1. alpha-cristobalite SiO$_{2}$ (101) surface carrying 4.9 × 10¹⁴ single silanols/cm², band of the Si-C stretch of CH2 bonded to C and Si (mixed with the symmetric Si-O stretch of O bonded to two Si; skeletal bend at Si bonded to C, two Cl and O; one mode per cell) at the reacting site after the step O-H* + Si(nPr)Cl3 → O-Si(nPr)Cl2* + HCl, supercell cross-section 1.6 nm²: PBEsol (remark: not checked against measurements; the product may have lower forms) infrared intensity I$_{⊥}$ (per cell, field perpendicular to the surface plane) 0.0 km/mol